* SnNiCu₂ (#38), under biaxial strain of +2% in the (001) plane: PBEsol lattice constant a 4.338 Å, cell parameter along the b axis 5.539 Å, unit-cell edge length c 9.023 Å, ρ_calc 9.330 g cm⁻³, mean nearest-neighbour (NN) spacing 2.557 Å, d_min(Sn–first shell) 2.641 Å
* SrPbNb2O6 (P4/mmm): r²SCAN V/N 13 Å³ per atom
* beta-copper monoselenide, under uniaxial strain of +1.5% in the [001] direction: PBE density of states within about 0.4 eV of the Fermi energy 0.374 states/eV per atom, E(ε) − E(0) 1.315 meV/atom, axial stress under uniaxial loading (tensile positive) 1.448 GPa
* NiMo2 (Fm-3m): PBEsol ΔE_f 0.7 eV atom⁻¹
* rutile titania, under biaxial strain of -1% in the (001) plane: PBEsol lowest Γ-point phonon frequency excluding acoustic modes (imaginary reported as negative) 80.19 cm^-1, average ε_∞ 7.933, polarization-averaged long-wavelength refractive index 2.817, extraordinary minus ordinary refractive index 0.220 [lab value: unstrained TiO2 (rutile, P42/mnm): electronic permittivity 7.37 (weighted mean over directions), refractive index 2.58 (single crystal, at 633 nm), size of the birefringence 0.287 (visible)]
* CrTi₂Hf₃N₆ (#6): HSEsol computed band gap 0.0 eV
* GaAlNAs (R3m), +0.5% uniaxial strain along [0001]: PBE computed band gap 0.0 eV
* IrRu₂TiO₈ (#10): SevenNet-0 (machine-learned potential) lowest Γ-point phonon frequency excluding acoustic modes (imaginary reported as negative) -95.11 cm^-1
* α-TeVO4 (P21/c), +4.5% uniaxial strain along [100]: PET-OMat-S (machine-learned potential) E(ε) − E(0) 6.540 meV/atom, axial stress under uniaxial loading (tensile positive) 3.434 GPa
* HfGeSi₂O₈ (#119), under biaxial strain of -2% in the (001) plane: PBEsol m_h* (harmonic average over directions) 1.778 mₑ, average in-plane stress (tensile positive) -7.808 GPa
* CdPbI₄ (#123): PET-MAD-S 1.6 (machine-learned potential) ΔE_f -0.6 eV atom⁻¹
* ScLaB₂O₆ (#148), +1.5% strain along the [112̄0] axis, no transverse cell relaxation: PBE0 computed smallest direct gap 7.396 eV
* Ga₂InYO₆ (#146): MACE-MPA-0 (machine-learned potential) bulk modulus K 138 GPa
* AlGaInN₃ (#156): PBEsol bulk modulus K 169 GPa
* Sn₂CuAu (#156), under biaxial strain of -2.4% in the (0001) plane: CHGNet 0.3.0 (machine-learned potential) V/N 21 Å³ per atom
* TaHfC₂ (#8), under biaxial strain of -3% in the (001) plane: r²SCAN distance from Hf to its farthest first-shell neighbor 2.309 Å, out-of-plane strain normal to (001) 1.560 %
* ZrPbO₂Se (#123), at a pressure of 2.5 GPa: PBE V/N 19 Å³ per atom
* SnZrPb₂O₆ (#160): LDA m_e* 0.34 mₑ
* Pd₄Se (#114): AM05 density of states within about 0.2 eV of the Fermi energy 0.472 states/eV per atom
* TiGe (F-43m): PBE (remark: doubtful: the cell is unstable against strain in DFT) C11 52.60 GPa, C12 64.48 GPa, C44 -10.37 GPa
* BiNa₂SbO₆ (#146), under biaxial strain of +2% in the (0001) plane: MACE-MPA-0 (machine-learned potential) V/N 15 Å³ per atom
* CaAgGe (P-62m), +0.5% biaxial strain in the (0001) plane: SevenNet-l3i5 (machine-learned potential) E(ε) − E(0) 0.202 meV/atom, average in-plane stress (tensile positive) 0.288 GPa
* Nb₂TiHfO₈ (#21): r²SCAN maximum atom-resolved spin moment 0.544 μB
* Nb (Im-3m): PBEsol bulk modulus K 186 GPa [lab value: bulk modulus 170.3 GPa (bcc)]